Calculated properties

1. Li-Mg-Ni-In compound LiMgNiIn in F-43m, no. 216: r2SCAN meta-GGA formation energy -0.27 eV per atom
2. indium vanadium oxide (InV<sub>3</sub>O<sub>9</sub>) in C2/c, no. 15: r²SCAN+U formation energy -2.25 eV per atom
3. Li-Cu compound Li<sub>3</sub>Cu<sub>13</sub> in Amm2, no. 38: r2SCAN meta-GGA formation energy -0.01 eV per atom
4. CdZnSi<sub>2</sub>As<sub>4</sub> in I-4, no. 82: r²SCAN+rVV10 formation energy -0.22 eV per atom
5. zinc-blende ZnS in F-43m: HSEsol formation energy -0.98 eV per atom [lab value: formation enthalpy -203 kJ/mol (β)]
6. nickel niobium oxide (Ni<sub>2</sub>Nb<sub>8</sub>O<sub>15</sub>) in C2/c, no. 15: r2SCAN meta-GGA formation energy -2.30 eV per atom
7. strontium aluminum arsenide (Sr<sub>3</sub>AlAs<sub>3</sub>) in Cmce, no. 64: r²SCAN+rVV10 formation energy -1.28 eV per atom
8. Nb<sub>2</sub>CS MAX phase in P6<sub>3</sub>/mmc, no. 194: r2SCAN meta-GGA formation energy -0.94 eV per atom
9. rocksalt BaSe: r²SCANh formation energy -2.44 eV per atom [lab value: formation enthalpy -89 kcal/mol (298.15 K)]
10. ordered Ga<sub>0.75</sub>Al<sub>0.25</sub>Se in P6<sub>3</sub>mc, no. 186: r²SCAN+rVV10 formation energy -0.72 eV per atom
11. yttrium molybdenum oxide (Y<sub>2</sub>MoO<sub>6</sub>) in P2<sub>1</sub>2<sub>1</sub>2<sub>1</sub>, no. 19: r2SCAN meta-GGA formation energy -3.17 eV per atom
12. strontium scandium oxide (Sr<sub>3</sub>Sc<sub>4</sub>O<sub>9</sub>) in R3, no. 146: HSE06 hybrid DFT formation energy -3.36 eV per atom